Bi2RuFeO6 (#25) by DFT (PBE) (remark: doubtful) => lattice parameter along the a axis 3.807 Å, lattice constant b 7.653 Å, lattice parameter c 4.792 Å, density ρ 7.980 g/cc, mean distance to the closest neighbouring atom 2.000 Å